Calculated properties

Formula & System & Theory & Remark & ¹⁷O quadrupolar coupling constant C_Q [MHz] \\
\hline
amorphous oxide of In and Ga in the atomic ratio 1:2 & O atom (bonded to 2 In and 1 Ga; 3.06 Å from the defect) at an O vacancy holding one H (charge +1; as H on metal; the missing O was bonded to 3 In and 1 Ga; nearest metals Ga at 1.9 Å, In at 2.1 Å, In at 2.3 Å, In at 2.7 Å and In at 3.6 Å) & HSE06 on r2SCAN geometries & such values missed their lab check; a learned potential made the glass & 6.04 \\